Formula & Space group & System & Functional & Lowest optical phonon at the zone centre (negative if imaginary) [cm⁻¹] \\
\hline
OSZn₂ & I4̄2d, No. 122 & - & MACE-MPA-0 (machine-learned potential) & 94.46 \\
TaAs (tantalum arsenide) & I4₁md, No. 109 & uniaxial strain ε = +1% along [001] & GGA-PBEsol & 124.5 \\
Nb₄Ti & C2/m, No. 12 & - & HSE & 76.73 \\
Cd4Se3Te & R-3m & - & GGA-PBEsol & 39.47 \\
Al₃PtRu₂ & Cmmm, No. 65 & under 4.5 GPa pressure & HSE & 117.4 \\
RbS₄Sb₂Tl & C2, No. 5 & - & SG4 & 24.24 \\
TaGe₂ (tantalum digermanide) & P6₂22, No. 180 & under 10 GPa pressure & PET-OMAD-S (machine-learned potential) & 103.1 \\
InO₁₂Y₇ & Pm, No. 6 & - & SevenNet-0 (machine-learned potential) & -74.31 \\